Calculated properties

α-quartz silica (P3$_{2}$21, #154), pair made of an O-site vacancy and a Si-site vacancy (V$_{O}$–V$_{Si}$), charge +1, spin 1/2, about C1 symmetry, nucleus: Si with 4 O at 1.60 to 1.64 Å, 4.33 Å from the atom with the most spin by HSE06 (remark: this charge is never the stable one; the isotropic part lacks core polarization) -> weakest principal silicon-29 hyperfine coupling 0.88 MHz, middle principal silicon-29 HFC value by magnitude 1.66 MHz, largest-magnitude principal value of the ²⁹Si hyperfine tensor 1.75 MHz
dysprosium-doped tetragonal ZrO$_{2}$ (space group P42/nmc) with Dy on 18.8% of its cation sites and compensating vacancies on 4.69% of its O sites, stress-free, one quasi-random Zr26Dy6O61 cell by r²SCAN+rVV10 (remark: this method missed its lab check; the polar phase is strongly distorted; a more distorted form of the stress-free polar phase is lower; nearer to cubic than to tetragonal) -> ΔE relative to the polar Pca2_1 phase -74.1 meV per formula unit
gas-phase dissociative ionization e⁻ + GeMe(CF3) → GeMe⁺ + CF3 + 2 e⁻ by PBE0-D3(BJ)//ωB97X-D3(BJ) (remark: not checked against measurements) -> thermodynamic energy threshold E$_{thr}$ at 0 K 9.67 eV
gaseous ReF4, name: rhenium tetrafluoride by CCSD(T)//ωB97X-D3(BJ) (remark: not checked against measurements; a large triples correction) -> VIE 10.95 eV
gaseous Mo(OH)4, name: tetrahydroxomolybdenum by binary-encounter-Bethe (BEB) theory on Hartree-Fock orbitals with an ωB97M-V threshold (remark: not checked against measurements; Hartree-Fock's electronic state may differ from DFT's) -> peak electron-impact TICS 11.1 Å², electron energy at the peak of the ionisation cross section 96 eV
zinc-blende aluminum arsenide, Sb replacing Al (Sb$_{Al}$), charge +2, no free-carrier scattering, 1e20 defects/cm³ by r²SCAN + T-matrix and Boltzmann transport (remark: this method missed its lab check on dopants that give free carriers; the defect's scattering is probably a little low) -> κ$_{L}$ at 200 K 47.7 W/mK, κ$_{L}$ at 400 K 28.6 W/mK, κ$_{L}$ at 600 K 20.9 W/mK
Ru(tmm)(CO)2 adsorbed on Al-terminated RuAl(100), tmm: trimethylenemethane by rev-vdW-DF2 (remark: a bond is so stretched that an adsorbate may be little more than its pieces) -> total net Bader charge summed over the adsorbate atoms -3.15 e, work function shift on adsorption at 1 adsorbate per 1.07 nm² 1.21 eV, wavenumber of the stiffest harmonic adsorbate mode 3058 cm-1
rhombohedral indium monoselenide, interstitial Mg atom (Mg$_{i}$) by DD-RSH-CAM -> nearest-neighbour distance d$_{NN}$ of Mg (neighbour: Se), charge +2 2.76 Å, nearest-neighbour distance d$_{NN}$ of Mg (neighbour: Se), charge +1 2.71 Å
phosphosilicate glass (PSG) with P:Si = 1:8 (Si$_{32}$P$_{4}$O$_{74}$ model), reaction P-O + HF → P-F + H-O of one molecule with one P-O bond, at one 1.55 Å bond picked as typical, with the attacked P bonded to 4 O, and the leaving O to 1 P and 1 Si at an angle of 147° to the bond by r²SCAN+rVV10 (remark: this method missed its lab check on reaction energies; the glass is a bond-switching model) -> net reaction energy E$_{rxn}$ (reference: molecule in vacuum and empty glass matrix, negative values favorable) -0.15 eV
gas-phase dissociative ionization e⁻ + Si(nBu)F3 → Si(nBu)F2 + F⁺ + 2 e⁻ by PBE0-D3(BJ)//ωB97X-D3(BJ) (remark: not checked against measurements) -> thermodynamic energy threshold E$_{thr}$ at 0 K 24.21 eV
Pca2₁ Hf$_{0.5}$Zr$_{0.5}$O$_{2}$ with Al on 6.25% and W on 3.12% of the cation sites, stress-free, one quasi-random Zr15Hf14Al2WO64 cell by PBEsol (remark: not checked against measurements) -> ε$_{∞}$ (mean) 5.33
In$_{2}$O$_{3}$ with an amorphous structure, O atom (bonded to 3 In; 3.48 Å from the defect) at interstitial H (charge +1; as a hydroxyl; nearest metals In at 2.6 Å, In at 2.6 Å, In at 2.8 Å, In at 2.8 Å and In at 3.5 Å) by HSE06 on r²SCAN geometries (remark: such values missed their lab check; a learned potential made the glass) -> ¹⁷O QCC (C_Q) 5.21 MHz